Computed values

Hf4GaGeC2 (space group P-6m2)
functional: r2SCAN
a-axis lattice constant: 3.290 angstrom
unit cell dimension c: 13.66 angstrom
ρ_calc: 11.41 g cm⁻³
mean distance to the closest neighbouring atom: 2.425 angstrom

Ti3MoPd2 (space group P-3m1)
functional: EAM (force field)
cell volume per atom: 16.9 Å^3/atom

GaB7N8 (space group Imm2)
functional: GFN1-xTB (tight binding)
cell volume per atom: 10.5 Å^3/atom

Nb2Co2GeTi (space group Pmc21)
functional: MACE-MPA-0 (machine-learned potential)
E_form: -0.23 eV/atom